Calculations on Cr_{Si} in wurtzite-derived beryllium silicon nitride (1 in 8) with SOGGA yield a cell spin magnetic moment of 1.999 μ_B and a highest spin moment of any atom of 1.835 μ_B. Calculations on ordered Sr0.5Ca0.5O (110) (space group P4/mmm) (7.4 Å film) with HSE06 yield a conduction band minimum below the vacuum level of 0.91 eV. With r2SCAN+rVV10, we obtain for Si_{As} (site 1 of 3) in ordered GaP0.2As0.6Sb0.2 (space group R3m) (1 in 12) an energy of substitution of 1.07 eV. Calculations on Ir2Si (311) (space group Fm-3m) (11.8 Å film) with r²SCAN yield an average nearest-neighbor distance ⟨dNN⟩ of 2.386 Å, a vertical distance between the film's topmost and bottommost nuclei of 10.66 Å and a minimum interatomic distance of 2.334 Å. With PBEsol, we obtain for Zn2AuLa3 (space group P4/mmm) a bulk modulus B0 of 59 GPa. With rev-vdW-DF2, we obtain for a neutral Se-on-Te antisite in K2Li2SeTe (space group P4mm) (48-atom cell, from the pure elements) (remark: doubtful: it includes the strain energy of another functional's geometry) a formation energy of -0.47 eV. Calculations on SnNb8 (space group I4/mmm) with PBEsol yield an E_form of -0.05 eV/atom. Calculations on a (100) film of CuFeSb (about 8 Å thick, with Au for the outermost Cu) with HSE06 yield a total magnetic moment per atom of 0.98 μB per atom.